We ran r²SCAN+rVV10 on Mg9Sb2Te6(001) (P-42m, tetragonal) (remark: may be polar) and found that its surface energy γ is 1.05 J/m2.
We ran r²SCAN on Ca4Ta2O9(0001) (P-3c1, trigonal) and found that its surface energy γ is 0.86 J/m2.
When Na4HgTe2(112) (P4/mmm, tetragonal) is calculated with r²SCAN, the surface energy γ is 0.27 J/m2.
We ran r²SCAN on ErPdGa2(041) (Cmcm, orthorhombic) and found that its surface energy γ is 1.40 J/m2.
When ZnGa5ZrN7(10-2) (P21, monoclinic) is calculated with r²SCAN, the surface energy γ is 1.69 J/m2.
We ran r²SCAN+rVV10 on YSc2Ge6SbTe12(010) (C2/m, monoclinic) and found that its surface energy γ is 0.43 J/m2.
We ran r²SCAN+rVV10 on AgCuInGaS4(112) (I-4, tetragonal) and found that its surface energy γ is 0.78 J/m2.
When Lu3Mg2GaGe2O12(001) (I41/a, tetragonal) is calculated with r²SCAN (remark: may be polar), the surface energy γ is 2.05 J/m2.
We ran r²SCAN on Gd12CuIn3O24(02-21) (R-3, rhombohedral) (remark: may be polar) and found that its surface energy γ is 1.41 J/m2.
When chalcopyrite copper indium diselenide(110) is calculated with r²SCAN+rVV10, the surface energy γ is 0.54 J/m2.
When Sr3Ca2As3(10-10) (P63/mcm, hexagonal) is calculated with r²SCAN, the surface energy γ is 0.69 J/m2.
We ran r²SCAN+rVV10 on Pd3Pb3Bi4(101) (I4/m, tetragonal) and found that its surface energy γ is 0.69 J/m2.
When the (201) surface of Sc4Ru2ZnGa (P4/mmm) is calculated with r²SCAN, the surface energy γ is 1.67 J/m2.
We ran r²SCAN on NbWB(061) (Cmcm, orthorhombic) and found that its surface energy γ is 3.56 J/m2.
We ran r²SCAN+U+rVV10 on copper nitrate(010) (Cmc21, orthorhombic) and found that its surface energy γ is 0.16 J/m2.
We ran r²SCAN on Li6Mg2Cd3ZnTe6Br6(001) (Pm, monoclinic) and found that its surface energy γ is 0.16 J/m2.